Simulation summary

Crystal & Space group & System & Functional & Remark & Mean density of states in a window of roughly ±0.4 eV centred on E$_F$ [states/eV per atom] \\
\hline
Ir$_2$PtCuAl$_8$ & P422, #89 & Zn-for-Cu substitution, 1 in 4 & r²SCAN & - & 0.408 \\
Y$_2$Ir$_3$Ga & P6$_3$/mmc, #194 & neutral Y-on-Ir antisite, 36-atom cell & HSE12s & - & 0.481 \\
VNi3Se4 & P-43m & - & HSE12 & - & 0.659 \\
La$_3$Au$_8$Al$_3$ & P$\bar{1}$, #2 & neutral Au-on-Al antisite (8-fold site), 28-atom cell & HSE & - & 0.419 \\
PdAu$_2$Zn$_5$ & C2/m, #12 & Pt-for-Pd substitution, 1 in 4 & HSE & - & 0.198 \\
TiAl$_5$ & Cmmm, #65 & - & HSE & - & 0.488 \\
rock-salt ScSe & Fm-3m & - & LDA & - & 0.619 \\
Sb6S2Se2Te5 & P-1 & - & PBEsol+D3(BJ) & doubtful & 0.139 \\
KNa2Ga3Te6 & C2/m & - & r²SCAN & - & 0.271 \\
NbIr & Pmma, #51 & Au-for-Nb substitution (site 2 of 2), 1 in 12 & r²SCAN+SOC & - & 0.744 \\
Ti$_4$NiAgAl$_6$ & Imm2, #44 & - & LDA & - & 0.699 \\
YRh$_2$Bi$_2$ & Pmmn, #59 & - & r²SCAN & - & 0.549 \\
TlPdF$_3$ & Pm$\bar{3}$m, #221 & Hg-for-Tl substitution, 1 in 8 & HSE & - & 0.257 \\
YAgAl & P-6m2 & - & HSE & - & 0.409 \\
La$_2$Ag$_3$Cu$_2$ & C2/m, #12 & Au-for-Ag substitution (11-fold site), 1 in 12 & GGA-PBEsol & - & 0.601 \\
La$_2$Pt$_3$NiSi$_4$ & P$\bar{4}$m2, #115 & - & BEEF-vdW & - & 0.555 \\
Zr$_6$NiSi$_5$ & C2/m, #12 & close pair & LDA & - & 0.601 \\
Ba$_2$YbReO$_6$ & Fm$\bar{3}$m, #225 & As-for-O substitution, 1 in 24 & v2-sregTM & - & 0.467 \\
ZrWMo$_2$S$_8$ & P$\bar{6}$m2, #187 & neutral Mo vacancy, 36-atom cell & HISS+SOC & - & 0.100 \\
Zr$_3$TiIn$_3$Se$_8$ & R$\bar{3}$m, #166 & neutral Se-on-Zr antisite, 30-atom cell & HSE & - & 0.267 \\
NiAs-type SnCu & - & As-for-Cu substitution, 6.25% As & r²SCAN & - & 0.342 \\
TaNbCAs & P6$_3$mc, #186 & - & HSE & - & 0.268 \\
W2TiMoS8 & P3m1 & - & r²SCAN+D3(BJ) & - & 0.138 \\
Ca4PdAg & P4/mcc & - & HSE & - & 0.565 \\